Calculated properties

When a N-on-O substitution (next to 1 Li) in LiYMo$_{3}$O$_{8}$ (P3m1, No. 156) (1 in every 24 substituted) is calculated with DFT (PBEsol), the density of states within about 0.4 eV of the Fermi level is 0.229 states/eV per atom.
When a neutral Al-site vacancy (5-fold site) in Sr$_{2}$ZnGa$_{4}$Al$_{3}$ (P-4m2, No. 115) (calculated in a cell of 30 atoms) is calculated with WC, the density of states within about 0.4 eV of the Fermi level is 0.325 states/eV per atom.
When Ta2W3Mo2 (C2/m) is calculated with r2SCAN+SOC, the density of states within about 0.4 eV of the Fermi level is 0.433 states/eV per atom.
When La$_{8}$As$_{3}$P$_{3}$N (R-3m, No. 166) is calculated with MS-B86bl, the density of states within about 0.4 eV of the Fermi level is 0.550 states/eV per atom.
When a Ni-on-Au substitution (site 1 of 2) in Au$_{3}$Ag$_{12}$Cu (P4/mmm, No. 123) (1 in every 6 substituted) is calculated with HSE06 hybrid DFT, the density of states within about 0.4 eV of the Fermi level is 0.257 states/eV per atom.
When a neutral Se vacancy in Pd2AgSe4 (Fd-3m) (56-atom cell) is calculated with HSE06 hybrid DFT, the density of states within about 0.4 eV of the Fermi level is 0.356 states/eV per atom.
We ran r2SCAN meta-GGA on a neutral Pd-site vacancy in PdAu (C2/m, No. 12) (calculated in a cell of 36 atoms) and found that its density of states within about 0.4 eV of the Fermi level is 0.829 states/eV per atom.
We ran BEEF-vdW on a neutral Au antisite on the Ca site in CaAuAl (Pnma, No. 62) (calculated in a cell of 24 atoms) and found that its density of states within about 0.4 eV of the Fermi level is 0.421 states/eV per atom.
We ran HSE06 hybrid DFT on a neutral Mo vacancy in Nb3MoN4 (P-6m2) (32-atom cell) and found that its density of states within about 0.4 eV of the Fermi level is 0.218 states/eV per atom.
We ran HSE06 hybrid DFT on a Ga-on-As substitution in Ni$_{2}$As (Fm-3m, No. 225) (6.25% Ga-doped) and found that its density of states within about 0.4 eV of the Fermi level is 0.612 states/eV per atom.
We ran DFT-LDA on an I-on-Te substitution in Sc$_{5}$Si$_{2}$Te (Fmmm, No. 69) (1 in every 4 substituted) and found that its density of states within about 0.4 eV of the Fermi level is 1.251 states/eV per atom.
We ran r2SCAN meta-GGA on a Si-on-Ge substitution (site 3 of 3) in Y$_{2}$Pt$_{3}$AlGe$_{4}$ (P-4m2, No. 115) (1 in every 16 substituted) and found that its density of states within about 0.4 eV of the Fermi level is 0.253 states/eV per atom.